Task: estimate the r2SCAN+rVV10 result for the band of the N-H stretch of NH bonded to Hf and Si (one mode per cell) at the reacting site after the step N-H* + Hf(NMe2)4 → N-Hf(NMe2)3* + HNMe2 on amorphous Si3N4 with 4.3 NH2 and 4.3 NH per nm² (1.2 nm² cell) (remark: such values missed their lab check in r2SCAN+rVV10; one small patch, and a learned potential made the glass; the product may have lower forms).
Answer: harmonic vibrational frequency 3458 cm⁻¹, fundamental frequency in the Morse oscillator model 3300 cm⁻¹ and harmonic wavenumber ν̃ of the deuterated analogue (D instead of H) 2525 cm⁻¹